First-principles data

Compound & System & Theory & Remark & Site-averaged aa component of the Pb Born effective charge tensor [e] & Mean Pb BEC along b [e] & Average dynamical effective charge of lead in the c direction [e] & Site-averaged aa component of the Ti Born effective charge tensor [e] & Mean Ti BEC along b [e] & Average dynamical effective charge of titanium in the c direction [e] \\
\hline
perovskite-phase PbTiO$_3$ & (111)-oriented film under -2% biaxial strain, space group P1, pseudocubic axes with a ≤ b ≤ c & PBEsol on r²SCAN+rVV10 geometries & not checked against measurements; functionals give different space groups; one mode may be slightly unstable & 3.80 & 3.79 & 3.67 & 6.29 & 6.24 & 5.86 \\